Calculated properties

With transition-state theory on ωB97M-V//r2SCAN+rVV10, we obtain for tricarbonyl(1,3-cyclohexadiene)ruthenium adsorbed on a full inhibitor layer of trimethoxy(propyl)silane (bound by Si(nPr)(OMe)3 + H* → SiC5H13O2* + CH4O; 2.8 per nm²) on amorphous SiO2 with 4.1 OH per nm² (1.45 nm² cell) (remark: not checked against measurements; one patch of a glass that a learned potential made; the slab has a lower form; with estimated vibrations) a 150 °C rate constant for desorption as the intact molecule, as log10(k/s⁻¹) of 11.5 and a 250 °C rate constant for desorption as the intact molecule, as log10(k/s⁻¹) of 12.8. Calculations on HfCl4 adsorbed on a full inhibitor layer of (dimethylamino)trimethylsilane (bound by SiMe3(NMe2) + H* → SiC3H9* + C2H7N; 2.5 per nm²) on amorphous Si$_{2}$N$_{2}$O (1.7 NH$_{2}$/nm², 3.4 OH/nm², 3.4 NH/nm²) (cell footprint 1.18 nm²) with transition-state theory on optB88-vdW//r2SCAN+rVV10 (remark: not checked against measurements; one patch of a glass that a learned potential made; the slab has a lower form; with estimated vibrations) yield a 150 °C rate constant for desorption as the intact molecule, as log10(k/s⁻¹) of 12.4. With transition-state theory on r2SCAN+rVV10, we obtain for HfCl4 adsorbed on a full inhibitor layer of butanal (bound by butanal → C4H7O* + ½ H2; 5.6 per nm²), less one molecule per cell, on clean TiN(100) (cell footprint 1.78 nm²) (remark: not checked against measurements; it binds more strongly between the inhibitors; with estimated vibrations) a 150 °C rate constant for desorption as the intact molecule, as log10(k/s⁻¹) of 12.5. With transition-state theory on rev-vdW-DF2//r2SCAN+rVV10, we obtain for MoCl5 adsorbed on a full inhibitor layer of aniline (bound by aniline + OH* → C6H6N* + H2O; 4.5 per nm²) on a-Al$_{2}$O$_{3}$ (7.2 OH/nm²) (cell footprint 1.11 nm²) (remark: not checked against measurements; one patch of a glass that a learned potential made; the slab has a lower form; with estimated vibrations) a 250 °C rate constant for desorption as the intact molecule, as log10(k/s⁻¹) of 12.5. With transition-state theory on rev-vdW-DF2//r2SCAN+rVV10, we obtain for HfCl4 adsorbed on a full inhibitor layer of butylphosphonic acid (bound by BuPO3H2 + OH* → PC4H10O3* + H2O; 4.5 per nm²), less one molecule per cell, on hydroxylated monoclinic ZrO2(-111), with 4.5 bridging OH per nm² (1.33 nm² cell) (remark: not checked against measurements; a better pose may have been missed; the reference layer relaxed to a lower form; with estimated vibrations) a 150 °C rate constant for desorption as the intact molecule, as log10(k/s⁻¹) of 12.8. Calculations on Hf(NO3)4 adsorbed on a full inhibitor layer of acetic acid (bound by AcOH → C2H3O2* + ½ H2; 6.7 per nm²) on clean Cu(111) surface (cell footprint 1.48 nm²) with transition-state theory on rev-vdW-DF2//r2SCAN+rVV10 (remark: not checked against measurements; the adsorbed precursor has a lower state, perhaps behind a barrier; with estimated vibrations) yield a 150 °C rate constant for desorption as the intact molecule, as log10(k/s⁻¹) of 12.1. Calculations on MoO2Cl2 adsorbed on a full inhibitor layer of aniline (bound by aniline + OH* → C6H6N* + H2O; 4.2 per nm²) on a-HfO$_{2}$ (6.7 OH/nm²) (cell footprint 1.19 nm²) with transition-state theory on HSE06-D3(BJ)//r2SCAN+rVV10 (remark: not checked against measurements; one patch of a glass that a learned potential made; with estimated vibrations) yield a 250 °C rate constant for desorption as the intact molecule, as log10(k/s⁻¹) of 12.2. Calculations on tricarbonyl(trimethylenemethane)ruthenium adsorbed on a full inhibitor layer of butylphosphonic acid (bound by BuPO3H2 → PC4H10O3* + ½ H2; 5.4 per nm²) on clean W(110) surface (cell footprint 1.48 nm²) with transition-state theory on optB88-vdW//r2SCAN+rVV10 (remark: not checked against measurements; with estimated vibrations) yield a 150 °C rate constant for desorption as the intact molecule, as log10(k/s⁻¹) of 11.8 and a 250 °C rate constant for desorption as the intact molecule, as log10(k/s⁻¹) of 12.9. Calculations on butanethiol adsorbed on Si0.5Ge0.5(100)-(2×1), with one H on each dimer atom (1.22 nm² cell) with transition-state theory on ωB97M-V//r2SCAN+rVV10 (remark: not checked against measurements; one random arrangement of the alloy) yield a 150 °C rate constant for desorption as the intact molecule, as log10(k/s⁻¹) of 12.1 and a 250 °C rate constant for desorption as the intact molecule, as log10(k/s⁻¹) of 13.0. With transition-state theory on rev-vdW-DF2//r2SCAN+rVV10, we obtain for (cyclopentadienyl)tris(dimethylamido)hafnium adsorbed on a full inhibitor layer of methanesulfonic acid (bound by MeSO3H + NH2* → CH3SO3* + NH3; 3.4 per nm²) on amorphous Si$_{3}$N$_{4}$ surface with 4.3 NH$_{2}$ nm⁻² and 4.3 NH nm⁻² (cell footprint 1.16 nm²) (remark: not checked against measurements; one patch of a glass that a learned potential made; the slab has a lower form; with estimated vibrations) a 150 °C rate constant for desorption as the intact molecule, as log10(k/s⁻¹) of 11.9. With transition-state theory on optB88-vdW//r2SCAN+rVV10, we obtain for tetrakis(dimethylamido)hafnium adsorbed on a full inhibitor layer of acetic acid (bound by AcOH + OH* → C2H3O2* + H2O; 3.9 per nm²) on a-Ta$_{2}$O$_{5}$ (4.7 OH/nm²) (cell footprint 1.27 nm²) (remark: not checked against measurements; one patch of a glass that a learned potential made; the slab has a lower form; with estimated vibrations) a 150 °C rate constant for desorption as the intact molecule, as log10(k/s⁻¹) of 10.2 and a 250 °C rate constant for desorption as the intact molecule, as log10(k/s⁻¹) of 12.8. Calculations on tetrakis(tert-butoxo)hafnium adsorbed on a full inhibitor layer of 3-hexyne (bound by hexyne → C6H9* + ½ H2; 3.2 per nm²) on bare Ru(0001) (1.57 nm² cell) with transition-state theory on rev-vdW-DF2//r2SCAN+rVV10 (remark: not checked against measurements; with estimated vibrations) yield a 150 °C rate constant for desorption as the intact molecule, as log10(k/s⁻¹) of 12.0.